Computed values

Formula & System & Theory & Remark & Result \\
\hline
Zn-Se bond oxidation in an aqueous medium with Br$_{2}$ as the oxidizing agent (ZnSe represented by a Zn(OH)(H$_{2}$O)$_{2}$-SeH cluster) & 3 additional explicit water molecules, 1 M etchant, stepwise oxidation & ωB97M-V/C-PCM//B3LYP-D4 & this method missed its lab check; the change with temperature is unreliable; the metal has fewer neighbors than in many solids, so may react far more easily than its film; the metal may hold too few waters; ωB97M-V's barriers on metals are below measured ones & common logarithm of the transition-state theory (TST) rate per bond per second in 1 molar etchant at 80 °C 11.5 \\
the aqueous oxidation of the Si-Ge bond of SiH(GeH3)2-GeH3 (a cluster model of SiGe) by H2O2 with HCl & 3 further explicit waters, etchant at 1 mol/L, its parts already together, one-step oxidation & r2SCAN-D4/SMD//B3LYP-D4 & this method missed its lab check; the change with temperature is unreliable; another saddle is lower in this method; ωB97M-V's barriers for Ge and SiGe are far above those from measured etch rates & log10 k (Eyring, per bond, k in s⁻¹, 80 °C, 1 M preassociated etchant) -4.7 \\
the aqueous cleavage of the Si-H bond of Si(GeH3)3-H (a cluster model of SiGe) by OH⁻ with N(CH3)4⁺ & 3 further explicit waters, etchant at 1 mol/L, its parts already together, associative path & r2SCAN-D4/SMD//B3LYP-D4 & this method missed its lab check; the change with temperature is unreliable & log10 k (Eyring, per bond, k in s⁻¹, 80 °C, 1 M preassociated etchant) 0.4 \\
neutral Ge–Se bond hydrolysis in GeH$_{2}$(OH)–SeGeH$_{3}$ (GeSe cluster model) in water & adduct-free direct route in pure H₂O, 3 explicit waters in addition to the reactants & PBE0-D3(BJ)/SMD//B3LYP-D4 & this method missed its lab check; the change with temperature is unreliable & log₁₀(k$_{TST}$/s⁻¹) per bond (pure H₂O, 80 °C) 1.4; log₁₀(k$_{TST}$/s⁻¹) per bond (pure H₂O, 160 °C) 1.9 \\
aqueous-phase reaction of H$_{3}$PO$_{4}$ with GeH(GeH$_{3}$)$_{2}$–OH (germanium cluster model) that breaks the Ge–O bond & with 3 extra explicit water molecules and 1 M etchant, via an associative route & r2SCAN-D4/SMD//B3LYP-D4 & this method missed its lab check; rough, as its top isn't a saddle & common logarithm of the transition-state theory (TST) rate per bond per second in 1 molar etchant at 25 °C 3.6 \\
oxidation of the Si–Si bond in the silicon cluster model Si(OH)$_{3}$–SiH$_{2}$F by aqueous peracetic acid & 3 additional explicit water molecules, 1 M etchant, stepwise oxidation & r2SCAN-D4/SMD//B3LYP-D4 & this method missed its lab check; the change with temperature is unreliable; a lower path may exist & common logarithm of the transition-state theory (TST) rate per bond per second in 1 molar etchant at 80 °C 7.3 \\
oxidation of Si(OH)$_{3}$-Si(SiH$_{3}$)$_{2}$GeH$_{3}$ (a cluster analogue of SiGe) at its Si-Si linkage by H$_{2}$O$_{2}$ in aqueous media & 3 additional explicit water molecules, 1 M etchant, stepwise oxidation & ωB97M-V/C-PCM//B3LYP-D4 & this method missed its lab check; the change with temperature is unreliable & common logarithm of the transition-state theory (TST) rate per bond per second in 1 molar etchant at 80 °C -4.6 \\
wet-etch step in which HBr in water breaks the Ga-N bond of the GaN cluster model GaCl$_{2}$(H$_{2}$O)-NH$_{2}$ & with 3 extra waters treated explicitly, 1 mol L⁻¹ preassembled etchant, metal first coordinates the incoming group & ωB97M-V/SMD//B3LYP-D4 & this method missed its lab check; the change with temperature is unreliable; the metal has fewer neighbors than in many solids, so may react far more easily than its film; the metal may hold too few waters; ωB97M-V's barriers on metals are below measured ones & log10 k (Eyring, per bond, k in s⁻¹, 80 °C, 1 M preassociated etchant) 5.7 \\